DFT results

Task: estimate the harmonic transition-state theory on rev-vdW-DF2 result for the reaction HBr* + O* → OH* + Br* on Mo/N-terminated β-Mo2N(001) (remark: this method missed its lab check on barriers; no saddle, as the path falls straight to the products).
Answer: log₁₀(k_1/s⁻¹), forward step, per site with θ = 1 for each adsorbed reactant, T = 200 °C 11.9, log₁₀(k_1/s⁻¹), forward step, per site with θ = 1 for each adsorbed reactant, T = 300 °C 12.1, log₁₀(k_1/s⁻¹), forward step, per site with θ = 1 for each adsorbed reactant, T = 400 °C 12.2 and log10 of the reverse rate constant in s⁻¹ at 300 °C, per site at unit coverages -2.8

Q: What does PBEsol on rescaled r2SCAN geometries give for interstitial O paired with F sitting off-centre in the Mo vacancy in Mo [Im-3m] (108-site cell, pair separation 2.87 Å, no common host neighbours, F with 5 and O with 4 Mo neighbours) (remark: not checked against measurements; may include binding to the vacancy beside F; the interaction reaches far, so further shells and periodic images may matter)?
A: The E_b (positive if bound) is 1.264 eV.